Calculated properties

Pt2SSeTe2 [R3m]
functional: r²SCAN+rVV10
remark: doubtful: it includes the strain energy of another functional's geometry
E_form: 0.0 eV per atom

Cs3AgAuI [I4/mmm]
functional: SCAN
remark: doubtful: it includes the strain energy of another functional's geometry
E_form: -0.7 eV per atom

Ca2Rh3Co [No. 166]
functional: PET-OMat-S (machine-learned potential)
E_form: -0.3 eV per atom

TaZrN [No. 129]
functional: PET-OMAD-S (machine-learned potential)
E_form: -0.9 eV per atom

CsSbO2 [No. 15]
functional: hybrid DFT (HSE06)
E_form: -1.5 eV per atom

LiNaMoSe4 [No. 82]
functional: DFT-LDA
remark: doubtful: it includes the strain energy of another functional's geometry
E_form: -0.5 eV per atom

SSe2 [No. 92]
functional: AM05
remark: doubtful: it includes the strain energy of another functional's geometry
E_form: 0.3 eV per atom

KSe [No. 71]
functional: r²SCAN+D3(BJ)
remark: doubtful: it includes the strain energy of another functional's geometry
E_form: -1.1 eV per atom

Mg3Pd6AgAu2 [No. 12]
functional: PET-OMAD-S (machine-learned potential)
E_form: -0.5 eV per atom

Nb3Ru [No. 71]
functional: r²SCAN+SOC
E_form: -0.2 eV per atom

GaAl2In2BAs6 [No. 8]
functional: DFT-LDA
remark: doubtful: it includes the strain energy of another functional's geometry
E_form: -0.2 eV per atom

MgAl2F8 [C2/m]
functional: PBEsol+D3(BJ)
E_form: -3.4 eV per atom

ordered CaAl2Se1.5S2.5 [No. 1]
functional: DFT (r2SCAN)
E_form: -1.5 eV per atom

CoNi2Mn [No. 166]
functional: r²SCAN+rVV10
remark: doubtful: it includes the strain energy of another functional's geometry
E_form: 0.0 eV per atom

CoZnSi [P21/m]
functional: DFT (r2SCAN)
E_form: -0.2 eV per atom

BaMgAg [No. 129]
functional: DFT (r2SCAN)
E_form: -0.2 eV per atom

Hf2Mo3Pt [R-3m]
functional: rev-vdW-DF2
E_form: -0.4 eV per atom

TaPt2 [No. 71]
functional: MS2
remark: doubtful: it includes the strain energy of another functional's geometry
E_form: -0.8 eV per atom

YZrZn2 [No. 225]
functional: SevenNet-l3i5 (machine-learned potential)
E_form: -0.3 eV per atom

TaPtCoAl [P4mm]
functional: DFT (r2SCAN)
E_form: -0.6 eV per atom

Ag2CdGeSe3S [No. 8]
functional: DFT (PBEsol)
E_form: -0.3 eV per atom

ordered Ga0.375Al0.625As0.5Sb0.5 [No. 160]
functional: DFT (r2SCAN)
E_form: -0.4 eV per atom

BaSbO3 [No. 12]
functional: DFT (r2SCAN)
E_form: -2.2 eV per atom

Cu3Sn2Pb [R32]
functional: r²SCAN+rVV10
E_form: 0.0 eV per atom